Computed values

| compound | space group | case | functional | remark | result |
|---|---|---|---|---|---|
| C_i at the Σ3 (112)[1-10] STGB in CsCl-type NiAl | - | 2.49 solute atoms per nm² | r²SCAN + Landauer transport | this method missed its lab check on pure metals' clean boundaries | specific resistance added to the clean boundary's 0.22 fΩ m²; specific resistance 0.510 fΩ m²; mean electron reflection probability 34.8 %; Landauer conductance per area 0.6823 ×10¹⁵ S/m² |
| initially bare amorphous Al2O3, after replacing 7.2 O per nm² by 2 Cl each | - | removal of one surface atom as AlCl3(g), 1.11 nm² cell | r²SCAN+rVV10 | not checked against measurements; a rebuilt layer, which a real surface needn't reach; an upper bound; one patch of a glass that a learned potential made | removal energy (at the easiest site found, with any ligands taken from the surface) 1.00 eV |
| wet-etch step in which aqueous F⁻ breaks the Si-Ge bond of the SiGe cluster model SiH2(OH)-Ge(SiH3)3 | - | 3 further explicit waters, etchant at 1 mol/L, associative path | r²SCAN-D4/SMD//B3LYP-D4 | this method missed its lab check | Gibbs energy of the product complex relative to the separated reactants (25 °C) -36.5 kJ/mol |
| NbN | P-6m2, No. 187 | Cu_{i} diffusion | PBEsol on r²SCAN geometries | not checked against measurements | migration barrier (within the (001) plane) 4.01 eV; upper bound on the migration barrier (in all three dimensions) 4.49 eV; solution energy at the highest saddle (against bulk Cu) 10.92 eV |
| GaAs (F-43m) with Bi on 3.12% of the As sites (6.9×10²⁰ cm⁻³) | - | periodic array of neutral dopants, at the undoped r2SCAN lattice, no spin-orbit coupling | LAK on r²SCAN geometries | the same calculation in HSE06 missed its lab check | calculated change in the band gap on doping (between the host-like band edges) -0.093 eV |
| Ru(0001)-(1×1)-H with H in all fcc hollows | - | Al atom (in C4H10AlO; bonded to O and C, and to 2 Ru of the surface) of reacted AlMe2(OiPr) (split into C4H10AlO (on Ru) and CH4 (with H from the slab, with no bond to the surface)), coverage 0.99 per nm² | r²SCAN on r²SCAN+rVV10 geometries | other products may be lower | Bader charge of Al (ground state) 2.18 e; Bader charge of Al (with the core hole, counting its charge) 1.61 e; adsorbate's gain of Bader electrons with the core hole (which overstates the charge transfer) 1.37 |
| a-InGaZnO4 obtained at a quenching rate of 270 K ps⁻¹ | - | O atom (bonded to 1 In, 1 Ga and 2 Zn at 1.91 to 2.29 Å), defect-free, quenched sample 8 | DFT-r2SCAN | such values missed their lab check; a learned potential made the glass | quadrupole coupling C_Q of ¹⁷O -4.34 MHz; field-gradient asymmetry η 0.67 |
| gaseous ReOF5 | - | name: pentafluorooxorhenium | B2GP-PLYP-D3(BJ)//ωB97X-D3(BJ) | not checked against measurements | vertical ionization energy 14.81 eV; adiabatic ionization energy 12.89 eV; vertical electron affinity 3.88 eV; adiabatic electron affinity 4.32 eV; anion vertical detachment energy 4.63 eV |